monoclinic AlGaIn6As8 [Pm] | MS2 (remark: doubtful: it includes the strain energy of another functional's geometry) | formation energy: -0.26 eV per atom
α-SnO | r2SCAN meta-GGA (remark: doubtful: it includes the strain energy of another functional's geometry) | energy relative to the Cmce structure: -146.0 meV/atom